Calculations on Nb₂Re₂S₅Te₃ [P3m1] with rev-vdW-DF2 yield a formation energy from the elements of -0.59 eV atom⁻¹.
Calculations on Sn₂SeO₅ [P-42₁c] with SevenNet-0 (machine-learned potential) yield a formation energy from the elements of -1.05 eV atom⁻¹.
Calculations on Ta2Ni [I4/mmm] with HSE06 (remark: doubtful: it includes the strain energy of another functional's geometry) yield a formation energy from the elements of -0.06 eV atom⁻¹.
Calculations on Hf₅TiRh₄ [P4/mmm] with PET-OMat-S (machine-learned potential) yield a formation energy from the elements of -0.69 eV atom⁻¹.
With r2SCAN+SOC, we obtain for YGaSiGe [P4/mmm] a formation energy from the elements of -0.36 eV atom⁻¹.
Calculations on AgAl₃Bi₂Se₂ [P-4m2] with PBEsol yield a formation energy from the elements of -0.16 eV atom⁻¹.
With LAK, we obtain for HfTiGe [P4/nmm] (remark: doubtful: it includes the strain energy of another functional's geometry) a formation energy from the elements of -0.64 eV atom⁻¹.
With MS1, we obtain for HfTaGaC [P-3m1] a formation energy from the elements of -0.64 eV atom⁻¹.